We ran r²SCAN+D3(BJ) on a sheet of Cu2VS4 [P-42m] (1 layer) and found that its calculated electronic band gap is 0.00 eV.

When the (10$\bar{1}$0) face of Ti$_3$Ni$_3$Ge$_2$Si [P$\bar{6}$2m, #189] (slab thickness = 16.0 Å) is calculated with HSE06 hybrid DFT, the calculated electronic band gap is 0.00 eV.

When the (110) face of Nb$_2$Mo$_3$ [P4/mmm, #123] (slab thickness = 9.0 Å) is calculated with MS1, the calculated electronic band gap is 0.00 eV.

When a (110) film of Ba2SrZn (about 8 Å thick) is calculated with r2SCAN meta-GGA, the calculated electronic band gap is 0.00 eV.

We ran HSE06 hybrid DFT on the (100) face of In$_4$SnTe$_5$ [I4/mmm, #139] (slab thickness = 4.4 Å) and found that its calculated electronic band gap is 1.15 eV.

When the (100) face of AgZn$_2$AlSe$_4$ [I$\bar{4}$2m, #121] (slab thickness = 8.6 Å) is calculated with HISS, the calculated electronic band gap is 2.44 eV.

We ran HSE06 hybrid DFT on Sc$_3$Zr [P6$_3$/mmc, #194] and found that its calculated electronic band gap is 0.00 eV.

We ran HSE06 hybrid DFT on the (010) face of CsGaCl$_3$ [P$\bar{1}$, #2] (slab thickness = 6.6 Å) and found that its calculated electronic band gap is 5.09 eV.